* K3CrBr6 in P2_1/c, No. 14: r2SCAN+U+rVV10 electric field gradient V_zz at Cr 0.58 ×10²¹ V/m², η_Q(Cr) 0.28, size of the Cr NMR quadrupolar coupling C_Q 2.11 MHz, Cr NQR frequency ν_NQR (highest line) 1.07 MHz
* Eu2Os3B5 in C2, No. 5: r2SCAN average net Bader charge per Eu atom 1.38 e, average net Bader charge per Os atom -0.44 e, average net Bader charge per B atom -0.29 e
* Ca3Zn2P4 in C2/m, No. 12: r2SCAN volume-specific absorption cross-section σ_abs/V of a small sphere in H₂O (400–700 nm) 3.7 μm²/μm³, volume-specific absorption cross-section σ_abs/V of a small sphere in H₂O (700–1350 nm) 0.70 μm²/μm³
* ZrTiGe2Sb2 in P4mm, No. 99: r2SCAN volume-specific absorption cross-section σ_abs/V of a small sphere in H₂O (400–700 nm) 8.4 μm²/μm³, volume-specific absorption cross-section σ_abs/V of a small sphere in H₂O (700–1350 nm) 4.7 μm²/μm³
* AuSn2Bi in R3m, No. 160: r2SCAN+rVV10 ε_1 at 633 nm -23, absorptive part ε_2 of the complex permittivity for 633 nm light 18
* C10H10AgBF4N4S in P2_12_12, No. 18: r2SCAN+rVV10 shifted to the HSE06 gap n_a(589 nm) 1.75, refractive index for 589 nm light polarised parallel to the b-axis 1.75, refractive index for 589 nm light polarised parallel to the c-axis 1.84
* LiBr·H2O in Cmcm, No. 63: r2SCAN electron effective mass m* 0.40 mₑ
* UPd5Al2 in I4/mmm, No. 139: r2SCAN distance between the nearest palladium and aluminum atoms 2.56 Å, distance between the nearest uranium and palladium atoms 2.94 Å
* PbZrS3 in Pnma, No. 62: HSE06 calculated energy gap 2.02 eV
* Ca2IrCu3 in R-3m, No. 166: r2SCAN average net Bader charge per Ca atom 1.29 e, average net Bader charge per Ir atom -1.48 e, average net Bader charge per Cu atom -0.37 e
* NiPd5Al6 in Immm, No. 71: r2SCAN shear modulus 63.1 GPa, Young's modulus 169 GPa, Poisson's ratio 0.34, density 7.54 g/cm^3, bulk modulus of elasticity 171 GPa, universal anisotropy 1.3
* Zr3CoAl3Ge2 in P-62m, No. 189: r2SCAN electric field gradient V_zz at Ge -5.26 ×10²¹ V/m², η_Q(Ge) 0.00, size of the Ge NMR quadrupolar coupling C_Q 24.9 MHz, Ge NQR frequency ν_NQR (highest line) 4.15 MHz
* SrPdGe2Si in I4mm, No. 107: HSE06 calculated energy gap 0.00 eV
* Hf2Ga3Al in Cmmm: r2SCAN Hf 5d PDOS per atom integrated over occupied states 3.3, E_F-referenced center of mass of the occupied Hf 5d partial DOS -2.48 eV, Ga 4s PDOS per atom integrated over occupied states 1.0, E_F-referenced center of mass of the occupied Ga 4s partial DOS -6.88 eV, Ga 4p PDOS per atom integrated over occupied states 2.1, E_F-referenced center of mass of the occupied Ga 4p partial DOS -3.61 eV
* Gd2Ta2O7Cl2 in C2/m, No. 12: r2SCAN electron effective mass m* 2.40 mₑ
* Pd6Ga in R-3m, No. 166: r2SCAN formation enthalpy -0.23 eV atom⁻¹
* RbMgVCl6 in C2: r2SCAN+U+rVV10 shifted to the HSE06 gap n(0) 1.68, ε_inf 2.82, index of refraction n for 589 nm light 1.71, long-wavelength birefringence 0.016, optical birefringence at 589 nm 0.021, Abbe number (ν_d) 29
* Hg2Tl7 in P-3m1, No. 164: r2SCAN optical reflectivity R at 450 nm 68 %, optical reflectivity R at 550 nm 79 %, optical reflectivity R at 633 nm 79 %, optical reflectivity R at 650 nm 79 %
* ordered Zr0.5Ti1.5As in I4mm, No. 107: r2SCAN average volume per atom 16.9 Å^3/atom
* Rb4P2S6 in P2_1/c, No. 14: r2SCAN+rVV10 effective electron mass at 2° to the c direction 1.1 mₑ, b-axis electron effective mass 1.2 mₑ, effective mass of electrons at an angle of 2° to the normal of the (100) plane 32 mₑ
* CaZr4Se8 in R-3m, No. 166: r2SCAN+rVV10 electric field gradient V_zz at Ca -0.35 ×10²¹ V/m², η_Q(Ca) 0.00, size of the Ca NMR quadrupolar coupling C_Q 0.347 MHz, Ca NQR frequency ν_NQR (highest line) 0.074 MHz
* BaAl in P6_3/mmc, No. 194: r2SCAN+rVV10 color coordinate L* 73, colour parameter a* -2, CIELAB b* 5, C*_ab 6
* K3Mn2F7 in I4/mmm: r2SCAN+U electric field gradient V_zz at Mn -0.67 ×10²¹ V/m², η_Q(Mn) 0.00, size of the Mn NMR quadrupolar coupling C_Q 5.33 MHz, Mn NQR frequency ν_NQR (highest line) 1.60 MHz
* TaNb6In in Pm-3, No. 200: r2SCAN DOS at the Fermi level 0.73 per eV per atom
* CaCuCmO3Cl in P4/nmm, No. 129: r2SCAN+U O 2p PDOS per atom integrated over occupied states 5.0, VBM-referenced center of mass of the occupied O 2p partial DOS -3.07 eV, Cl 3p PDOS per atom integrated over occupied states 5.7, VBM-referenced center of mass of the occupied Cl 3p partial DOS -3.62 eV
* CsSr2PuO5 in Immm: r2SCAN formation enthalpy -2.88 eV atom⁻¹
* KAgHg2Cl8 in P-1, No. 2: r2SCAN+rVV10 calculated energy gap 1.04 eV
* BaCaBiBr in R-3m, No. 166: r2SCAN+rVV10 electron DOS mass m_de 1.6 mₑ, effective density of states at the conduction band edge at 300 K 4.9e+19 cm^-3, energy separation to the next conduction band 0.43 eV, hole effective mass 5.3 mₑ, m*_DOS,h 8.8 mₑ, N_v at 300 K 6.5e+20 cm^-3
* AuTeO4 in C2/m, No. 12: r2SCAN shifted to the HSE06 gap principal refractive index at 589 nm (axis inclined 21° to c) 2.08, refractive index at 589 nm in a direction 61° from the a axis 2.34, refractive index for 589 nm light polarised parallel to the b-axis 2.56
* La3Cu2Zn in P4/mmm, No. 123: r2SCAN (remark: metallic, and in good metals electrons carry most of the heat) ratio of bulk to shear moduli (K/G) 2.41, longitudinal sound velocity v_L 3.53 km s⁻¹, transverse speed of sound 1.82 km s⁻¹, average sound velocity 2.04 km s⁻¹, Debye temperature θ_D 208 K, theoretical minimum κ_L 0.47 W/m-K
* Ba3Ag4Al2 in C2/m, No. 12: r2SCAN Drude plasma energy ħΩ_p 2.60 eV, root-mean-square Fermi velocity 3.89 ×10⁵ m/s, resistivity–mean free path product (ρλ) 31.2 ×10⁻¹⁶ Ω m², lowest Drude plasma frequency 2.02 eV, maximum plasma energy ħω_p 2.91 eV, resistivity–mean free path product along the best axis 26.3 ×10⁻¹⁶ Ω m²
* K3LaU2Te6 in C2/m, No. 12: r2SCAN+rVV10 b-axis electron effective mass 0.44 mₑ, effective mass of electrons at an angle of 6° to the normal of the (100) plane 0.50 mₑ, effective electron mass at 6° to the c direction 0.72 mₑ